Simulation summary

Q: What does MVS give for the (010) surface of Rb2Cu2ZrS4 [C2/m] (3.8 Å film)?
A: The calculated band-gap energy is 2.36 eV.

Task: estimate the B3PW91 result for Pt2SeS [P4_2].
Answer: calculated band-gap energy 1.35 eV

Task: estimate the DFT-HSE06 result for the barium calcium indium antimonide Ba2CaIn2Sb4 [C2/m].
Answer: calculated band-gap energy 0.00 eV

Task: estimate the DFT-HSE06 result for the strontium copper antimonide SrCuSb [P6_3/mmc].
Answer: calculated band-gap energy 0.50 eV

Task: estimate the DFT-HSE06 result for a (100)-oriented surface of titanium vanadium oxide Ti2VO6 [Pnnm] (9.3 Å film) (remark: doubtful: the run may have ended in a false, metastable or unconverged electronic or spin state).
Answer: calculated band-gap energy 1.90 eV

Task: estimate the WC result for Cs2SnBr2Cl2I2 [Fmmm].
Answer: calculated band-gap energy 1.13 eV

Task: estimate the DFT-r2SCAN result for a (001)-oriented surface of lead telluride PbTe2 [Pa-3] (3.8 Å film).
Answer: calculated band-gap energy 0.00 eV

Q: What does DFT-PBEsol give for a (001)-oriented surface of Au5Zn2 intermetallic [C2/c] (3.7 Å film)?
A: The calculated band-gap energy is 0.00 eV.

Task: estimate the HISS+SOC result for the (0001) surface of Ti2TaMo2 [R-3m] (4.6 Å film).
Answer: calculated band-gap energy 0.00 eV

Task: estimate the HISS result for a (11-20)-oriented surface of potassium sodium copper telluride KNaCu2Te2 [P-3m1] (11.0 Å film).
Answer: calculated band-gap energy 2.55 eV

Q: What does DFT-r2SCAN give for Ga6AlInAs7Sb [Cm]?
A: The calculated band-gap energy is 0.64 eV.

Q: What does HISS give for Fe4NiAl3 [Cmmm]?
A: The calculated band-gap energy is 0.00 eV.

Task: estimate the DFT-r2SCAN result for the (11-20) surface of Ru2CoAg [P3m1] (6.7 Å film).
Answer: calculated band-gap energy 0.00 eV

Task: estimate the DFT-HSE06 result for RhAg2Zn5 [I4/mmm].
Answer: calculated band-gap energy 0.00 eV

Task: estimate the rev-vdW-DF2 result for PtSbTe [P2_13].
Answer: calculated band-gap energy 0.00 eV

Q: What does HSE12s give for a two-dimensional crystal of LaBrI2 [Cmcm] (2 layers)?
A: The calculated band-gap energy is 3.41 eV.

Q: What does DFT-r2SCAN give for Mg2TiGeN4 [Pmn21]?
A: The calculated band-gap energy is 3.06 eV.

Q: What does DFT-PBEsol give for a (110) film of TiVCoAl (about 8 Å thick, with Zn for the outermost Al)?
A: The calculated band-gap energy is 0.00 eV.

Task: estimate the HISS+SOC result for SbTeCl [P3m1].
Answer: calculated band-gap energy 1.44 eV

Task: estimate the DFT-HSE06 result for a (110) film of Ir2Co (about 9 Å thick ({100} on the underlying cubic axes)).
Answer: calculated band-gap energy 0.00 eV

Q: What does DFT-PBEsol give for Sr2PdAg intermetallic [Fm-3m]?
A: The calculated band-gap energy is 0.00 eV.

Q: What does WC give for the zirconium molybdenum silicide Zr2MoSi2 [P4/mbm]?
A: The calculated band-gap energy is 0.00 eV.

Task: estimate the DFT-HSE06 result for a (10-10)-oriented surface of calcium cadmium oxide Ca2CdO3 [P-3m1] (5.9 Å film).
Answer: calculated band-gap energy 2.81 eV

Q: What does PBEsol+DMFT give for Co7Ag3 [Amm2]?
A: The calculated band-gap energy is 0.00 eV.